Computed values

PBEsol on r²SCAN geometries gives an extra Cu atom in amorphous Ru46W28N26 (relaxed from the largest voids, mean over sites) (remark: not checked against measurements; a learned potential made the glass; the glass settled further at some sites) a solution energy (against bulk Cu) of 0.27 eV.

RPBE on r²SCAN geometries predicts that an Na atom inserted into amorphous TiSi (relaxed from the largest voids, mean over sites) (remark: not checked against measurements; a learned potential made the glass) has a solution energy (against bulk Na) of 1.91 eV.

r2SCAN predicts that Co on V's site in V2N (P-31m) (remark: not checked against measurements) has a solution energy (against bulk Co and bulk V) of 2.12 eV.

r²SCAN+rVV10 on r²SCAN geometries gives an extra Ru atom in amorphous AlN (charge +3, Fermi level at mid-gap, mean over cells' lowest sites) (remark: not checked against measurements; a learned potential made the glass; charge or spin leaves the guest in some cells) a solution energy (against bulk Ru) of 5.38 eV and a solution energy (against a free Ru atom) of -1.29 eV.

rev-vdW-DF2 on r²SCAN+rVV10 geometries gives one Cl2 molecule in a-BN (sp²) (at one cell's lowest site, centred 3.04 Å from the nearest atom of the undisturbed glass, closest contact Cl to B 3.05 Å) (remark: not checked against measurements; the glass is a bond-switching model; for the intact gas, which may also react with the glass) a solution energy (from the free gas, negative if bound) of -0.63 eV.

PBEsol on r²SCAN geometries predicts that an Cu atom inserted into amorphous GeSe (charge 0, mean over cells' lowest sites) (remark: not checked against measurements; a learned potential made the glass; charge or spin leaves the guest in some cells; an electronic state is unsure) has a solution energy (against bulk Cu) of 0.11 eV and a solution energy (against a free Cu atom) of -3.96 eV.

PBEsol on rescaled r²SCAN geometries predicts that the fluorine interstitial in titanium disilicide (TiSi2) (Cmcm) (most stable site, F taken from HF with release of H2) (remark: not checked against measurements) has a solution energy (without zero-point energy) of 3.40 eV and a solution energy (with zero-point energy from r2SCAN) of 3.36 eV.

rev-vdW-DF2 on r²SCAN+rVV10 geometries gives one H2 molecule in Nb2O5 glass (at one cell's lowest site, centred 2.59 Å from the nearest atom of the undisturbed glass, closest contact H to O 2.38 Å) (remark: not checked against measurements; a learned potential made the glass) a solution energy (from the free gas, negative if bound) of -0.02 eV.

optB86b-vdW on r²SCAN geometries gives copper replacing molybdenum in molybdenum phosphide (MoP) (P-6m2) (remark: not checked against measurements) a solution energy (against bulk Cu and bulk Mo) of 2.36 eV.

PBEsol on rescaled r²SCAN geometries gives the oxygen interstitial in titanium monosilicide (TiSi) (Pnma) (most stable site, O taken from O2 gas) (remark: not checked against measurements) a solution energy (without zero-point energy) of -1.37 eV and a solution energy (with zero-point energy from r2SCAN) of -1.35 eV.

PBEsol on r²SCAN geometries gives an Au atom inserted into amorphous As2Se3 (charge 0, mean over cells' lowest sites) (remark: not checked against measurements; a learned potential made the glass; the guest binds to a flaw of the glass in some cells; charge or spin leaves the guest in some cells) a solution energy (against bulk Au) of 0.48 eV and a solution energy (against a free Au atom) of -3.25 eV.

RPBE on r²SCAN geometries predicts that nickel replacing carbon in tungsten carbide (WC) (P-6m2) (rich limits set by the pure elements or spontaneous vacancies, ignoring other compounds) (remark: not checked against measurements) has a solution energy (W-rich, Ni from bulk Ni) of 5.02 eV and a solution energy (C-rich, Ni from bulk Ni) of 5.42 eV.